Simulation summary

Crystal  Space group  Functional  Result
Ti3VRh2  Cmmm  r2SCAN  Ti 3d contribution to N(E_F) in states per eV per Ti atom 0.44; V 3d contribution to N(E_F) in states per eV per V atom 0.72; Rh 4d contribution to N(E_F) in states per eV per Rh atom 0.26
Rb₃CeSb₂Te₆  C2/m  r2SCAN+rVV10  average Bader charge of Rb 0.77 e; average Bader charge of Ce 1.70 e; average Bader charge of Sb 0.75 e; average Bader charge of Te -0.92 e